| Crystal | Symmetry | System | Theory | Remark | Result |
|---|---|---|---|---|---|
| (110)-oriented Cu2 Ti3 surface | I4/mmm | 6.5 Å thin film | HSE06 | doubtful: it includes the strain energy of another functional's geometry | surface energy 1.86 J/m2 |
| Hf1 Mo1 Zn1 Zr1 | F-43m | - | PBEsol | - | calculated band gap 0.00 eV |